DFT results

formula	symmetry	functional	result
LiZr5P6	C2/m	r2SCAN meta-GGA	reflectance (450 nm) 39 %; reflectance (550 nm) 38 %; reflectance (633 nm) 38 %; reflectance (650 nm) 37 %
rhombohedral Au2InSb	R-3m, No. 166	r2SCAN meta-GGA	permittivity at 633 nm (ε1) -23; permittivity at 633 nm (ε2) 18